Computed values

| compound | space group | system | theory | near-Fermi-level density of states (DOS, window half-width ≈ 0.4 eV) [states/eV per atom] |
|---|---|---|---|---|
| LuSbP | C2 | cell parameters taken from LuSbAs | GGA-PBEsol | 0.290 |